Calculated properties

* a-InGaZnO$_4$ (cooling rate 3 K/ps), O atom (bonded to 3 In and 1 Ga at 1.85 to 2.29 Å), defect-free, melt-quenched sample 5: LAK on r2SCAN geometries (remark: such values missed their lab check; a learned potential made the glass) NQCC C_Q for ¹⁷O 2.90 MHz